First-principles data

1. GaCr₄SiC₂ (space group P6̄m2, no. 187): r2SCAN meta-GGA electronic density of states near the Fermi level (within about 0.2 eV) 0.800 states/eV per atom
2. MoWTaP₃ (space group P3m1, no. 156), +4.5% strain along [0001], no Poisson relaxation: revPBE (remark: doubtful: the k-mesh, or the interpolation on it, may be too coarse) electronic density of states near the Fermi level (within about 0.2 eV) 0.446 states/eV per atom
3. Al₃Zr₄ (space group P6/mmm, no. 191), +2.4% biaxial strain in (0001), no Poisson relaxation: LAK electronic density of states near the Fermi level (within about 0.2 eV) 0.400 states/eV per atom
4. AgMo₃ (space group P2/m, no. 10): DFT (PBEsol) electronic density of states near the Fermi level (within about 0.2 eV) 0.805 states/eV per atom, mean carrier speed at the Fermi energy 3.878 10⁵ m/s
5. Mn₃Ba₂As₂O₂ (space group I4̄m2, no. 119), -3% strain along [110], no Poisson relaxation: DFT (PBEsol) electronic density of states near the Fermi level (within about 0.2 eV) 0.439 states/eV per atom, highest spin magnetic moment among all atomic sites 3.269 μB, strain energy 7.007 meV/atom, longitudinal stress in uniaxial tension (+) or compression (−) -4.271 GPa
6. ZrTiSiGe (space group Pmm2): WC electronic density of states near the Fermi level (within about 0.2 eV) 0.520 states/eV per atom, mean carrier speed at the Fermi energy 3.668 10⁵ m/s
7. Hf₃C₂ (space group P6₃/mmc, no. 194): DFT (PBEsol) electronic density of states near the Fermi level (within about 0.2 eV) 0.244 states/eV per atom
8. Ni₂PtFe (space group R3̄m, no. 166): DFT-LDA electronic density of states near the Fermi level (within about 0.2 eV) 1.049 states/eV per atom, mean carrier speed at the Fermi energy 3.249 10⁵ m/s, near-EF spin polarization -61.78 %, highest spin magnetic moment among all atomic sites 2.619 μB
9. GaCo (space group Pm3̄m, no. 221), with the lattice vectors of RuGa: r2SCAN meta-GGA electronic density of states near the Fermi level (within about 0.2 eV) 0.619 states/eV per atom, mean carrier speed at the Fermi energy 4.730 10⁵ m/s, near-EF spin polarization -22.33 %, highest spin magnetic moment among all atomic sites 0.883 μB
10. CuAl (space group Pmmn, no. 59), (010)-plane biaxial strain: +1.2%: r2SCAN meta-GGA electronic density of states near the Fermi level (within about 0.2 eV) 0.236 states/eV per atom, mean carrier speed at the Fermi energy 8.751 10⁵ m/s, strain energy 2.454 meV/atom, average in-plane normal stress (+ tensile, − compressive) 2.142 GPa
11. Mo₂W₃Ta (space group Amm2, no. 38): r2SCAN meta-GGA electronic density of states near the Fermi level (within about 0.2 eV) 0.400 states/eV per atom
12. In3N2Sb (space group Imm2): DFT (PBEsol) (remark: doubtful) electronic density of states near the Fermi level (within about 0.2 eV) 0.177 states/eV per atom